Simulation summary

(105) Ta3Re2 surface in I4/mmm
functional: DFT (PBEsol)
WF: 4.8 eV

TaNbRu6 in Fm-3m
functional: r2SCAN meta-GGA
incompressibility: 294 GPa

Na3VSe4 in P-42_1c
functional: HSE06 hybrid DFT
theoretical energy band gap: 1.5 eV

Ca3CdS4 in Pm-3m, (100) surface
functional: r²SCAN+rVV10
γ_surf: 0.6 J m-2

YIn7O12 in R3
functional: r2SCAN meta-GGA
heat of formation: -2.1 eV atom⁻¹

(11-1) Cu2WO4 surface in C2/c, on: cation
functional: r2SCAN meta-GGA
Ead of H2O on a metal(loid) cation: -0.66 eV

(0001) Ti2CdN surface in P6_3/mmc
functional: RPBE
DFT-RPBE CO adsorption energy: -2.36 eV

(100) NaCu5V2O12 surface in Pn-3
functional: r2SCAN meta-GGA
WF: 6.4 eV

(001) Ge7Se12F4 surface in P-4
functional: band alignment in G0W0 (on r²SCAN's bands)
ionisation energy of the most stable surface (G₀W₀): 8.35 eV
G0W0 electron affinity: 5.25 eV

SrCu2SiSe4 in I-42m
functional: r²SCAN+rVV10
volume: 22 Å^3/atom

(110) zinc-blende boron monophosphide surface
functional: r²SCAN+rVV10
depth of the conduction band minimum below the vacuum level in semilocal DFT: 4.33 eV
semilocal ionization energy: 5.70 eV

Th3Ni8Ge8 in I4/mmm
functional: r2SCAN meta-GGA
heat of formation: -0.6 eV atom⁻¹

NaCl-type scandium monocarbide
functional: r2SCAN meta-GGA
shear modulus: 77 GPa
Young's modulus E: 198 GPa

K9Ti5ON9 in Ima2
functional: r²SCANh
theoretical energy band gap: 2.9 eV

KLiO in Cmce
functional: HSE06 hybrid DFT
theoretical smallest valence-to-conduction band separation at the same k-point: 4.00 eV
ρ: 2.33 g/cc

Ca3Os4Si4 in I4/mmm
functional: r2SCAN meta-GGA
shear modulus: 57 GPa
Young's modulus E: 140 GPa

(103) IrGe4As3 surface in P1
functional: r²SCAN+rVV10
remark: may be polar
γ_surf: 1.3 J m-2

Hf5Au10Zn3In2 in I4/mmm
functional: r2SCAN meta-GGA
ρ: 15.07 g/cc
cohesive energy (E_coh): 4.22 eV atom⁻¹
total DOS at the Fermi energy: 0.28 per eV per atom

bismuth selenide iodide in P321
functional: rev-vdW-DF2
net magnetic moment μ: 0.0 μB per atom

ScGe in Pnma
functional: r2SCAN meta-GGA
net magnetic moment μ: 0.0 μB per atom

gamma-disodium molybdate
functional: an optimally tuned hybrid (PBE-based)
tuned SR EXX fraction: 28.0 %
spatial spread of the Wannier orbital on which the hybrid functional is tuned: 3.11 Å²

MgSc4Al6O16 in Cm
functional: r2SCAN meta-GGA
net magnetic moment μ: 0.0 μB per atom

Zr2S in Pnnm
functional: r²SCAN+rVV10
net magnetic moment μ: 0.0 μB per atom

TaTeSe in Cm
functional: r²SCAN+D4
volume: 25 Å^3/atom

Sr3C14O3 in P-1
functional: r²SCAN+rVV10
energy barrier for interlayer sliding: 0.64 meV Å⁻²
interlayer slip barrier (harder-to-shear interface if there are two): 0.64 meV Å⁻²

chalcopyrite LiInSe2 in I-42d, (110) surface
functional: r2SCAN meta-GGA
γ_surf: 0.5 J m-2

Ba3TiO5 in P4/ncc
functional: r²SCAN for the defects, against the other code's G0W0 band edges
depth of the n-type pinning level below the G₀W₀ quasiparticle CBM: 0.19 eV

Ni2TiSi2O8 in P21
functional: r²SCAN+U
theoretical smallest valence-to-conduction band separation at the same k-point: 2.78 eV

NaSc28As24Te8 in P-3m1
functional: r²SCAN+rVV10
heat of formation: -1.5 eV atom⁻¹

Cs3W2Si2N8 in Pmm2
functional: r2SCAN meta-GGA
volume: 19 Å^3/atom

Ca2BeSb2 in I-42d
functional: r²SCANh
volume: 26 Å^3/atom

Zr2Ge3 in Pmmn
functional: r2SCAN meta-GGA
volume: 19 Å^3/atom